Task: estimate the r²SCAN+rVV10, from the Fermi surface result for Pb2P3O10 (Cm).
Answer: mean plasma frequency 1.47 eV